According to RPA@r2SCAN, Hf$_2$FeCu (#123) has an energy of formation of -0.18 eV per atom.
At the r2SCAN meta-GGA level, TiRuRhAl (#216) (+2.4% biaxial strain in the (110) plane) shows a density of 8.105 g/cm³, a mean distance to the nearest neighbour of 2.610 Å, a shortest distance from Ti to its first shell of neighbours of 2.609 Å, a longest distance from Ti to its first shell of neighbours of 2.687 Å and a strain normal to the (110) plane of -1.666 %.
According to DFT-LDA, Pd$_5$SnTe$_2$ (#139) (-1% biaxial strain in the (001) plane) has a density of states within about 0.2 eV of the Fermi level of 0.334 states/eV per atom.
At the HSE06 hybrid DFT level, Ti$_2$PtCuAl$_2$ (#187) (-2.4% uniaxial strain along [1-100], other dimensions held) shows a calculated band gap of 0.00 eV.